Task: estimate the ωB97M-V/SMD//B3LYP-D4 result for the Si-Ge bond oxidation intermediate of SiH<sub>2</sub>(GeH<sub>3</sub>)-GeH<sub>3</sub> (cluster model of SiGe) with HO<sub>2</sub>⁻ in aqueous solution (6 further explicit waters, etchant at 1 mol/L, multistep oxidation; at this point: adduct).
Answer: Wiberg bond index of the Si–Ge bond to the leaving group 0.74, charge of the central Si in Knizia's intrinsic atomic orbital scheme 0.57 e, net atomic charge of the leaving Ge from IAO population analysis 0.00 e and Wiberg bond index (WBI) for the new Si-O bond 0.37

Q: What does ωB97M-V/SMD//B3LYP-D4 give for the first intermediate in the aqueous oxidation of the Si-Ge bond of Si(OH)3-Ge(GeH3)3 (a cluster model of SiGe) by peracetic acid (3 further explicit waters, etchant at 1 mol/L, multistep oxidation; at this point: adduct)?
A: The Wiberg bond index of the Si–Ge bond to the leaving group is 0.75, the charge of the central Si in Knizia's intrinsic atomic orbital scheme is 1.61 e and the net atomic charge of the leaving Ge from IAO population analysis is -0.23 e.